DFT results

We ran HSE06 on tetragonal Hg2NbBr5 (I4mm) and found that its calculated energy gap is 0.0 eV.
When Rb2LiTiF6 (Immm) is calculated with HSE06, the calculated energy gap is 3.2 eV.
We ran HSE06 on hexagonal Y3WO6(BO3) (P63) and found that its calculated energy gap is 4.9 eV.
When C12H18AgN5O3S (Pmn21) is calculated with HSE06, the calculated energy gap is 4.5 eV.
We ran r2SCAN+U on orthorhombic AlCrO4 (Cmmm) and found that its calculated energy gap is 0.0 eV.
When orthorhombic BaMgHF3 (Cmcm) is calculated with HSE06, the calculated energy gap is 6.1 eV.
When rhombohedral RaSn(BO3)2 (R-3) is calculated with HSE06, the calculated energy gap is 5.5 eV.
When LaRu2Al10 (Cmcm) is calculated with r²SCAN, the calculated energy gap is 0.0 eV.
We ran r²SCAN on monoclinic Sc2GaSn (P21/m) and found that its calculated energy gap is 0.0 eV.
We ran HSE06 on Rb2KIrBr6 (Fm-3m) and found that its calculated energy gap is 3.1 eV.
When orthorhombic DyMnO3 is calculated with HSE06 (remark: 4f levels left out), the calculated energy gap is 1.9 eV.
When monoclinic Rh3IrZn (C2/m) is calculated with r²SCAN, the calculated energy gap is 0.0 eV.
We ran HSE06 on rhombohedral Rb2PbCr2O8 (R-3m) and found that its calculated energy gap is 3.6 eV.
When monoclinic Ca2CrZrO6 (P21/c) is calculated with r2SCAN+U, the calculated energy gap is 0.8 eV.
When trigonal LaCeSbBr2 (P3m1) is calculated with HSE06, the calculated energy gap is 0.0 eV.
We ran r2SCAN+rVV10 on trigonal CsNdGeI6 (P312) (remark: 4f levels left out) and found that its calculated energy gap is 3.0 eV.
When triclinic LaBi4Fe5O15 (P1) is calculated with r2SCAN+U, the calculated energy gap is 2.5 eV.
When cubic Rb2GdIrO6 (Fm-3m) is calculated with HSE06, the calculated energy gap is 0.0 eV.
When monoclinic Ti6Nb2Bi (P21/m) is calculated with r²SCAN, the calculated energy gap is 0.0 eV.
We ran HSE06 on cubic Fr2KLaI6 (Fm-3m) and found that its calculated energy gap is 4.4 eV.
When LaCe3N4 (Cmmm) is calculated with HSE06, the calculated energy gap is 0.0 eV.
We ran HSE06 on trigonal CaCd2As2 (P-3m1) and found that its calculated energy gap is 1.0 eV.
We ran r²SCAN on tetragonal CaPd7As2 (I4/mmm) and found that its calculated energy gap is 0.0 eV.
We ran r²SCAN on monoclinic LaRuSi2 (P21/m) and found that its calculated energy gap is 0.0 eV.
When cubic RhF3 (Fd-3m) is calculated with r²SCAN, the calculated energy gap is 1.4 eV.
We ran HSE06 on trigonal Sr3Cu2Zn2Bi4 (P-3m1) and found that its calculated energy gap is 0.0 eV.
When orthorhombic Ba2LaF8 (Immm) is calculated with HSE06, the calculated energy gap is 0.3 eV.
When tetragonal AgMg2GaS4 (I-42m) is calculated with GW (G0W0@r2SCAN), the calculated energy gap is 3.7 eV.
When Pb2Te3 (C2/c) is calculated with GW (G0W0@r2SCAN), the calculated energy gap is 0.9 eV.
We ran HSE06 on orthorhombic PdPtAu4 (Amm2) and found that its calculated energy gap is 0.0 eV.
When triclinic AlP3N3HBr4Cl6 (P-1) is calculated with HSE06, the calculated energy gap is 4.6 eV.
We ran r²SCAN on Sc2Co2Sn2C (C2/m) and found that its calculated energy gap is 0.0 eV.